First-principles data

With BEEF-vdW, we obtain for Fe₂Se₃O₉ (P6₃/m) (remark: in its own antiferromagnetic order) a total magnetic moment per atom of 0.0 μB/atom.

With optB88-vdW, we obtain for Cs (Im-3m) a total magnetic moment per atom of 0.0 μB/atom.

With HSEsol, we obtain for T′-Nd2CuO4 (I4/mmm) (remark: in its own antiferromagnetic order; 4f moments left out) a total magnetic moment per atom of 0.0 μB/atom.

With RPBE, we obtain for InGdBa₂Te₅ (Cmc2₁) (remark: in its own antiferromagnetic order) a total magnetic moment per atom of 0.0 μB/atom.

With PBEsol, we obtain for Ga₅Gd₃O₁₂ (Ia-3d) (remark: in its own antiferromagnetic order) a total magnetic moment per atom of 0.0 μB/atom.

Calculations on C15 ZrMo2 (Fd-3m) with PBE0 yield a total magnetic moment per atom of 0.0 μB/atom.

With rVV10, we obtain for filled skutterudite Fe₄CeP₁₂ (Im-3) a total magnetic moment per atom of 0.0 μB/atom.

With r2SCAN+D3, we obtain for Heusler GaMnRu₂ (Fm-3m) (remark: in its own antiferromagnetic order) a total magnetic moment per atom of 0.0 μB/atom.